## cubic antiperovskite Ca₃PbO, at 3 GPa
HSE03 results
calculated band gap: 0.2 eV

## SiC (P6₃/mmc)
GFN1-xTB (tight binding) results
calculated band gap: 1.7 eV
measured: SiC (6H, P63mc): band gap = 3.0 eV (indirect)

## Sn₄C₉Si₃ (P3m1), at 8 GPa
revTPSS results
calculated band gap: 0.0 eV

## CsBrF₆ (R3̄), -1.5% uniaxial strain along [0001]
PBEsol results
calculated band gap: 4.1 eV